C2H2_ads → CHC_ads + H_ads on silicon-terminated tetragonal MoSi2(112) / r2SCAN+rVV10//rev-vdW-DF2 (remark: not checked against measurements) / ΔrE for separately adsorbed species: -0.24 eV